Computed values

Compound, System, Functional, Volume/cation [Å³]
antipolar orthorhombic (Pbca) Hf0.5Zr0.5O2 with S on 1.56% of the anion sites, "stress-free, one quasi-random Hf16Zr16O63S cell", r²SCAN+rVV10, 33.56